Task: estimate the r2SCAN with semicore states result for an In atom (bonded to 6 O at 2.06 to 2.36 Å) in amorphous In-Ga oxide (In:Ga = 3:1) (defect-free, quenched sample 8) (remark: such values missed their lab check, which had only other elements; a learned potential made the glass).
Answer: C_Q(¹¹⁵In) -214 MHz

Task: estimate the RPBE//r2SCAN+rVV10 result for the reaction O-SiMe2(OMe)* + O3 → O-SiMe(OMe)(OOOMe)* (oxidant's insertion; following O-H* + SiMe2(OMe)2 → O-SiMe2(OMe)* + MeOH; the grafted Si is bonded to one O of the surface) on α-cristobalite SiO2(101) with 4.9 Q3 silanols (single Si-OH) per nm² (surface supercell of 1.63 nm²) (remark: not checked against measurements; a lower path may exist; one determinant describes ozone poorly).
Answer: transition-state energy relative to the adsorbed state 1.14 eV, TS energy vs. separated reactants 1.23 eV, activation energy for the back reaction 3.34 eV and overall reaction barrier, maximum energy rise from any state to a subsequent state 1.23 eV

Task: estimate the PBEsol on HSE06 geometries result for a zirconium-for-aluminum substitution neighboring a hafnium-for-aluminum substitution in wurtzite AlN (charge +1, spin 1/2, about C1 symmetry, nucleus: Al with 4 N at 1.86 to 1.90 Å, 3.15 Å from the atom with the most spin) (remark: the isotropic part lacks core polarization).
Answer: ²⁷Al isotropic hyperfine coupling constant 14.7 MHz and ²⁷Al anisotropic hyperfine constant b (A∥ = a + 2b) 0.72 MHz

Q: What does r2SCAN ΔSCF on r2SCAN+rVV10 geometries give for a Cl atom (bonded to B) of intact adsorbed BCl3 on a-HfO2 with F coverage of 6.7 nm⁻² (coverage = 0.84/nm2) (remark: its lab check passed, but had no case like this; one small patch, and a learned potential made the glass; the surface is metastable, as it has a lower form)?
A: The BE(Cl 2p3/2) relative to E_vac of the surface prior to adsorption (single-line experimental calibration) is 204.55 eV.

Task: estimate the RPBE result for titanium diffusing along a symmetric Σ3 (111)[1-10] tilt grain boundary in BCC tungsten (remark: the same calculation in r2SCAN missed its lab check).
Answer: energy of the segregated solute minus that at its most stable site in bulk W 0.11 eV

Task: estimate the LAK + Landauer transport result for Ru solute at the fcc Ir Σ5 (001) twist boundary (on Ir sites, solute coverage 1.35 atoms/nm²) (remark: the same calculation in r2SCAN missed its lab check on pure metals' clean boundaries; may not be converged).
Answer: solute contribution to the specific grain boundary resistance 0.014 fΩ m², RA 0.638 fΩ m², mean reflection coefficient for electrons 55.9 % and Landauer conductance divided by cross-sectional area 0.8775 ×10¹⁵ S/m²

Q: What does HSE06 on r2SCAN geometries give for an H atom (neighbours Ga at 1.52 Å (which has 3 O); nearest O at 2.53 and 2.55 Å) at an O vacancy holding one H (charge -1; as H on metal; the missing O was bonded to 3 Ga; nearest metals Ga at 1.6 Å, Ga at 1.9 Å, Ga at 2.1 Å, Ga at 3.2 Å and Ga at 3.4 Å) in amorphous form of Ga2O3 (remark: such values missed their lab check, which had only other elements; a learned potential made the glass; metals trap two of the electrons)?
A: The nuclear quadrupole coupling constant C_Q of ²H is 0.083 MHz and the EFG asymmetry parameter η is 0.03.

Task: estimate the B3LYP-D4/C-PCM result for the second intermediate in the aqueous cleavage of the Si-O bond of SiH(SiH3)2-OH (a cluster model of silicon) by water (3 further explicit waters, in pure water, associative path; at this point: adduct).
Answer: length of the Si–O bond to the leaving group 1.835 angstrom

Task: estimate the HSE06 on r2SCAN geometries result for an O atom (neighbours Ga at 1.80 Å (which has 4 O), Ga at 1.86 Å (5 O), In at 2.14 Å (4 O); 3.3 Å from the defect) at an O vacancy with one H 2.8 Å away (charge 0; as H on metal; the missing O was bonded to 1 In and 2 Ga; the metals nearest to the vacant site are Ga at 2.1 Å, In at 2.2 Å, Ga at 2.6 Å, In at 2.8 Å and Ga at 3.2 Å) in amorphous In-Ga oxide (In:Ga = 1:5) (remark: a learned potential made the glass; this form is never the stable one in HSE06).
Answer: s-projected atomic spin population (PAW sphere) 0.013 electrons and p component of the local spin magnetization in the PAW sphere 0.065 electrons

Task: estimate the rev-vdW-DF2 result for the reaction Rh(acac)(cod)* → Rh(acac)* + cod* on Rh(111) precovered with 5.7 CO per nm² (1.57 nm² cell, acac: acetylacetonate, cod: 1,5-cyclooctadiene) (remark: this method missed its lab check on clean surfaces' barriers; the clean surface's value is doubtful; only an estimate, as no saddle converged; it binds differently on the clean surface).
Answer: transition-state energy relative to that on the clean surface, both referenced to the gas phase 0.71 eV

Q: What does r2SCAN+rVV10 give for the reaction Si-H* + ZnEt2 → Si-ZnEt* + C2H6 (ligand exchange on a hydrogen-ended surface) on 4H-SiC(0001), with one H on each top Si atom (0.98 nm² cell) (remark: on the hexagonally stacked one of this polytype's two terraces)?
A: The ε_HOMO of the starting slab relative to the vacuum level is -6.14 eV, the lowest unoccupied orbital energy of the unreacted slab on the vacuum scale is -3.30 eV and the change in the supercell dipole moment along the outward surface normal from the pre-reaction surface to the TS is 0.13 e Å.

Q: What does RPBE on rescaled r2SCAN geometries give for a free-standing 1.18 nm diameter [2-1-10] nanowire of Pt2Al3 [P-3m1] (29 atoms per repeat, as Al17Pt12, 300 K, current along the wire) (remark: not checked against measurements; partly reconstructed from the ideal cut)?
A: The ballistic conductance at E − EF = -0.2 eV is 6.84 G₀, the ballistic conductance at E − EF = -0.1 eV is 6.21 G₀, the ballistic conductance at E − EF = +0.1 eV is 5.54 G₀ and the ballistic conductance at E − EF = +0.2 eV is 6.04 G₀.

Task: estimate the rev-vdW-DF2//r2SCAN+rVV10 result for the reaction N(surface) + 3 HCl(g) → 3 Cl(surface) + NH3(g) on β-Si3N4(10-10) slab, initially clean, following replacement of nitrogen by chlorine (3.0 N nm⁻², 3 Cl for each) (cell area 1.32 nm²) (remark: not checked against measurements; a rebuilt layer, which a real surface needn't reach; this coverage is unstable against its neighbours, or a lower structure was missed).
Answer: interval-averaged reaction energy (coverage from 2.3/nm² to the current coverage) -0.38 eV

Q: What does LAK on r2SCAN geometries give for an O atom (bonded to 1 In, 2 Ga and 1 Zn at 1.89 to 2.36 Å) in amorphous In-Ga-Zn oxide (In:Ga:Zn = 2:1:1) (defect-free, quenched sample 8) (remark: such values missed their lab check; a learned potential made the glass)?
A: The nuclear quadrupole coupling constant C_Q of ¹⁷O is -3.41 MHz.

Task: estimate the r2SCAN with semicore states result for an O atom (bonded to 1 In and 2 Ga at 1.83 to 2.24 Å) (the higher in coupling of 2 such) in amorphous In-Ga oxide (In:Ga = 1:1) (defect-free, quenched sample 7) (remark: such values missed their lab check; a learned potential made the glass).
Answer: nuclear quadrupole coupling constant C_Q of ¹⁷O 5.38 MHz

Q: What does TASK on r2SCAN geometries give for rutile GeO2 (P42/mnm) with Ti on 4.17% of the Ge sites (1.5×10²¹ cm⁻³) (periodic array of neutral dopants, at the undoped r2SCAN lattice, no spin-orbit coupling) (remark: the same calculation in HSE06 missed its lab check; other states lie between the host-like edges)?
A: The calculated energy gap change due to doping, between the band edges of host character is 0.189 eV.

Q: What does DD-PBE0 on HSE06 geometries give for Mn on Zr's site in monoclinic ZrO2 [P21/c] (charge -2, spin 5/2, about C1 symmetry, nucleus: O with 3 Zr at 2.10 to 2.21 Å and 1 Mn at 2.33 Å, 2.33 Å from the atom with the most spin)?
A: The isotropic hyperfine interaction with the oxygen-17 nucleus is -5.66 MHz, the ¹⁷O anisotropic hfi parameter (A∥ − a)/2 is -1.12 MHz, the oxygen-17 quadrupole coupling constant (QCC) is 0.50 MHz and the net unpaired spin inside the atomic Voronoi polyhedron is 0.038 electrons.

Task: estimate the r2SCAN+rVV10 result for the reaction Si-CH3 + CH3OH → Si-OCH3 + CH4 of one molecule with one Si-CH3 bond in organosilicate glass (SiCOH) with CH3/Si = 1/3 (Si30C10O55H30 model) (bond length 1.83 Å at one typical site, attacked Si: O 1.61, 1.63, 1.65 Å, C 1.83 Å, leaving C neighbours 3 H and 1 Si, angles with the bond 110°, 111°, 112°) (remark: this method missed its lab check on reaction energies; the glass is a bond-switching model).
Answer: ΔG of reaction with the byproduct outgassed at 25 °C, 1 bar per gas -1.18 eV, ΔG of reaction with the byproduct outgassed at 400 °C, 1 bar per gas -1.09 eV and ΔG of reaction with the byproduct outgassed at 900 °C, 1 bar per gas -0.96 eV

Q: What does HSE06 on r2SCAN+rVV10 geometries give for zinc blende AlN with Sr on 8.33% of the cation sites and Hf on 8.33% of the cation sites (stress-free, one quasi-random Al40Sr4Hf4N48 cell) (remark: not checked against measurements)?
A: The energy difference from the wurtzite phase, E − E_wurtzite is 56.1 meV per formula unit.

Task: estimate the PBE0-D3(BJ)//ωB97X-D3(BJ) result for the gas-phase ligand exchange MoO2Br2 + GeH4 → MoH(O)2Br + GeH3Br (remark: not checked against measurements).
Answer: enthalpy of activation at 298 K (singlet pathway, from separated reactants) 110.6 kJ/mol

Q: What does PBEsol on HSE06 geometries give for an interstitial copper atom neighboring a nitrogen-for-oxygen substitution in corundum (Al2O3) (charge +3, spin 3/2, about C1 symmetry, nucleus: Cu with 5 O at 1.91 to 1.98 Å, 1 N at 1.93 Å and 1 Al at 2.28 Å, part of the defect, 1.93 Å from the atom with the most spin)?
A: The net unpaired spin inside the atomic Voronoi polyhedron is 0.844 electrons.

Q: What does ωB97M-V/SMD//B3LYP-D4 give for the solution-phase hydrolysis, assisted by acetic acid, of the Si-N bond of Si(OH)3-N(SiH3)2 as a cluster model of silicon nitride (3 additional explicit water molecules, 1 M etchant, associative mechanism) (remark: this method missed its lab check; ωB97M-V's Si-N barriers are far below those from measured etch rates)?
A: The in vacuo electronic energy contribution to the free energy of activation at 25 °C is -9.4 kJ/mol, the continuum solvation term of the activation Gibbs energy ΔG‡ at 25 °C is 14.2 kJ/mol, the ZPE correction to the activation free energy at 25 °C is 11.2 kJ/mol, the thermal enthalpy component of the free energy barrier at 25 °C is -3.6 kJ/mol and the -TΔS term in the Gibbs free energy barrier at 25 °C is 64.5 kJ/mol.

Task: estimate the ωB97M-V/SMD//B3LYP-D4 result for the oxidation of the In–As bond in the InAs cluster model In(OH)2(H2O)-AsH2 by Cl2 in aqueous solution (with 3 more explicit water molecules and 1 mol dm⁻³ etchant, oxidation in more than one step, not the most favourable route found) (remark: this method missed its lab check; rough, as a constrained structure stands in for a saddle; the metal has fewer neighbors than in many solids, so may react far more easily than its film; the metal may hold too few waters; ωB97M-V's barriers on metals are below measured ones).
Answer: effective activation Gibbs energy at 25 °C (maximum rise above the lowest preceding minimum, reactants included) 17.6 kJ/mol

Task: estimate the HSE06 at r2SCAN's lattice result for Cd on In's site next to N on P's site in zinc-blende InP [F-43m] (charge -1, C3v symmetry, local vibrational mode: the 2nd highest of 2).
Answer: ω_harm (64-site cell, 1 k-point) 400 cm⁻¹